First-principles data

| Crystal | Space group | Method | Remark | Energy of formation [eV/atom] |
|---|---|---|---|---|
| BInP2 | #115 | r2SCAN | - | -0.04 |
| AuBiCuSn | #156 | r2SCAN | - | 0.00 |
| antiperovskite AlCFe3 | - | LDA | doubtful: it includes the strain energy of another functional's geometry | -0.15 |
| MnNbO6Ta | #102 | PBEsol | - | -2.55 |